{"compound": "RbSrCaCl5", "space_group": "#46", "method": "DD-r2SCANH with spin-orbit coupling", "computed band gap Eg [eV]": 8.56}
{"compound": "Cr3V2O10", "space_group": "#8", "method": "r2SCAN+U", "computed band gap Eg [eV]": 0.13}
{"compound": "Na3CdO(PO4)", "space_group": "Pna21", "method": "r²SCAN", "computed band gap Eg [eV]": 3.48}
{"compound": "GdPtPb", "space_group": "#189", "method": "r²SCAN", "computed band gap Eg [eV]": 0.00}